crystal  symmetry  system  functional  remark  result
(101̄0)-oriented intermetallic CoRu₃ surface  P6̄m2  outermost layer CoRu, subsurface 2 Ru  r2SCAN meta-GGA  -  work function 4.89 eV
RbSbS2  P-1  Te on Sb's site, site 2i at 0.28 0.99 0.59, in the growth that favours it most  r²SCAN+rVV10 with HSE06 band edges  further charges may be stable  defect formation enthalpy with the Fermi energy at midgap 0.48 eV